DFT results

With r2SCAN+rVV10, we obtain for the reaction HfCl4 → HfCl3* + Cl* at a full inhibitor layer of 3-hexyne (bound by hexyne → C6H9* + ½ H2; 2.7 per nm²) on bare Cu(111) (1.48 nm² cell) (remark: the inhibitors move aside, over an unknown barrier) a transition-state Bader charge of the reacting Cu atom of 0.10 e, a transition-state Bader charge of the reacting Hf atom of 2.33 e and a transition-state Bader charge of the reacting Cl atom of -0.65 e.